Simulation summary

monoclinic Ge<sub>2</sub>La<sub>6</sub>PS<sub>3</sub> (C2/m), neutral vacancy on the La sublattice, site 4i at 0.5 0 0.75, La-rich
functional: r2SCAN+rVV10
formation energy before geometry optimization: 5.33 eV